Simulation summary

We ran B2GP-PLYP-D3(BJ)//ωB97X-D3(BJ) on gaseous Cr(CO)4(NH3) (name: amminetetracarbonylchromium) (remark: not checked against measurements) and found that its EA_vert is 0.91 eV, its adiabatic electron affinity E_ea is 1.18 eV and its VDE (anion) is 1.50 eV.

When gaseous Cr(CO)4(CNMe) (name: tetracarbonyl(methyl isocyanide)chromium) is calculated with r2SCAN-D4//ωB97X-D3(BJ) (remark: not checked against measurements; the double hybrid and the other functionals disagree), the EA_vert is 1.45 eV.